Computed values

With r2SCAN+rVV10, we obtain for Cd<sub>2</sub>GeTeSe<sub>3</sub> (space group P1) a ΔE<sub>f</sub> of -0.48 eV/atom.
With r2SCAN, we obtain for Ga<sub>2</sub>GeO<sub>5</sub> (space group P-6) a calculated band-gap energy of 2.95 eV.
Calculations on the praseodymium protactinium oxide PrPaO<sub>4</sub> (space group I4<sub>1</sub>/amd) with r2SCAN yield a volume per atom of 13.8 Å³ per atom.
With HSE06+MBD-FI (on r2SCAN+rVV10's structures), we obtain for ordered TaTe<sub>0.25</sub>S<sub>1.75</sub> (space group P3m1) (scheme: MBD-FI, parts: layers) an E<sub>exf</sub> (HSE06+MBD-FI) of 20.0 meV/Å^2.
With band alignment in G0W0 (on r2SCAN's bands), we obtain for the (0001) surface of TlTaWMoSe6 (space group P-6) an IP (G0W0) of 4.22 eV and an electron affinity from one-shot GW of 2.91 eV.
Calculations on the potassium molybdenum selenide KMo<sub>14</sub>Se<sub>4</sub> (space group P4/mmm) with r2SCAN yield a shear modulus μ of 50 GPa and a modulus of elasticity of 127 GPa.
Calculations on zinc blende indium(III) phosphide with HSE06 yield a ΔE<sub>f</sub> of -0.34 eV/atom. In the lab, it shows a formation enthalpy of -88.7 kJ/mol (298 K).
With r2SCAN, we obtain for Zn2GaPN4 (space group Pmn21) a volumetric mass density of 5.62 g/cm³ and a cohesive energy of the solid of 4.12 eV/atom.
With HSE06, we obtain for WTe2S2O15 (space group Cc) a calculated minimum direct band gap of 2.65 eV.
Calculations on the (1 1 1) facet of hafnium zirconium phosphide HfZr<sub>2</sub>P (space group P4<sub>2</sub>/n) with r2SCAN yield a surface energy of 1.89 J/m².
With r2SCAN, we obtain for the (1 1 1) facet of zirconium vanadium silicide Zr<sub>2</sub>VSi<sub>2</sub> (space group P4/mbm) a surface energy of 2.12 J/m².
With LDA, we obtain for the V-W-Re-Al compound V<sub>3</sub>WRe<sub>5</sub>Al (space group I4/mmm) a calculated band-gap energy of 0.00 eV.
Calculations on the Pt-Ag compound PtAg (space group P-6m2) with PBEsol yield a bulk elastic modulus of 198 GPa.
With r2SCAN, we obtain for the scandium zirconium thallium carbide Sc<sub>2</sub>Zr<sub>2</sub>Tl<sub>2</sub>C<sub>3</sub> (space group R-3m) a volume per atom of 17.2 Å³ per atom.
Calculations on Cs2SnF4 (space group Cmcm) with r2SCAN yield a net magnetization of 0.00 Bohr magnetons per atom.
Calculations on the Hf-Co-Ga compound HfCoGa<sub>5</sub> (space group P4/mmm) with r2SCAN yield a volume per atom of 15.7 Å³ per atom.
With r2SCAN+U, we obtain for the manganese rhodium oxide MnRh<sub>2</sub>O<sub>4</sub> (space group Fd-3m) a maximum on-site magnetic moment of 4.04 μB, a μ<sub>0M</sub> of 0.00 T and an energy of the lowest non-ferromagnetic order relative to the ferromagnetic state of -10 meV per magnetic atom.
With r2SCAN+U+rVV10, we obtain for the manganese titanium fluoride Mn<sub>2</sub>Ti<sub>2</sub>F<sub>15</sub> (space group C2) a volume per atom of 12.0 Å³ per atom.
Calculations on ZnSbAsO<sub>6</sub> (space group P4<sub>2</sub>nm) with HSE06 yield a calculated minimum direct band gap of 2.56 eV and a calculated electronic band gap E<sub>g</sub> with SOC included of 2.56 eV.
Calculations on WSi<sub>2</sub>N<sub>4</sub> (space group P6<sub>3</sub>/mmc) with r2SCAN+rVV10 yield a volumetric mass density of 6.88 g/cm³, a formation energy ΔE<sub>cp</sub> relative to the most competing phases of -77 meV per atom and a cohesive energy of the solid of 6.49 eV/atom.
Calculations on the (110) surface of Cu3PTe4 (space group I-42m) with r2SCAN+rVV10 yield a surface energy of 0.47 J/m².
Calculations on the (0 3 1) facet of Sc-Rh-Al compound ScRh<sub>5</sub>Al<sub>7</sub> (space group Imm2) with PBEsol yield a surface energy of 1.83 J/m².
With r2SCAN+rVV10, we obtain for thenardite-type silver(I) sulfate a net magnetization of 0.00 Bohr magnetons per atom.
With r2SCAN+rVV10, we obtain for IrCuAl2 (space group Fm-3m) a net magnetization of 0.00 Bohr magnetons per atom.
With HSE06, we obtain for strontium dicarbide (space group P3<sub>1</sub>21) a calculated band-gap energy of 3.92 eV.
Calculations on the (10-11) surface of Pt2Bi3 (space group R-3) with r2SCAN yield a surface energy of 0.68 J/m².
Calculations on Cu<sub>2</sub>SnSeS<sub>2</sub> (space group Cmc2<sub>1</sub>) with r2SCAN+rVV10 yield a ΔE<sub>f</sub> of -0.39 eV/atom.
Calculations on the titanium gallium carbide Ti<sub>4</sub>GaC<sub>2</sub> (space group Pmma) with r2SCAN yield a net magnetization of 0.00 Bohr magnetons per atom.
With r2SCAN, we obtain for the (1 1 0) facet of molybdenum platinum nitride Mo<sub>3</sub>Pt<sub>2</sub>N (space group P4<sub>1</sub>32) (slab: large) an E<sub>ads</sub>(C) from r2SCAN of 1.18 eV, an E<sub>ads</sub>(O) from r2SCAN of -1.36 eV and an E<sub>ads</sub>(C) − E<sub>ads</sub>(O) (r2SCAN) of 2.54 eV.
With r2SCAN, we obtain for Tl<sub>2</sub>CdSiS<sub>4</sub> (space group I-42m) a shear modulus μ of 11 GPa and a modulus of elasticity of 30 GPa.
With r2SCAN, we obtain for the (0 1 1) facet of lanthanum iridium oxide La<sub>2</sub>IrO<sub>6</sub> (space group P2<sub>1</sub>/c) a surface energy of 0.71 J/m².
Calculations on Li2IrGa6As7 (space group C2) with r2SCAN+rVV10 yield a shear modulus μ of 26 GPa and a modulus of elasticity of 69 GPa.